Simulation summary

At the PBE+D3(BJ) level, an ultrathin sheet of monoclinic BiSb3Se3Te3 (Cm) (1-layer) (remark: doubtful) shows a conduction band minimum below the vacuum level of 4.3 eV.
According to DFT (LDA), an ultrathin sheet of rhombohedral GeSb2STe3 (R3m) (1-layer) (remark: doubtful) has a conduction band minimum below the vacuum level of 5.0 eV.